| Compound | Symmetry | Method | Cell volume per atom [Å³ per atom] |
|---|---|---|---|
| VAl | Cmmm | r2SCAN-L | 14.0 |
| W2C | P-31m | DFT (PBEsol) | 12.3 |
| Ta2Fe2MoNi | C2/m | r2SCAN meta-GGA | 13.9 |
| SrLa2SnO6 | R3 | PBEsol+D3 | 15.6 |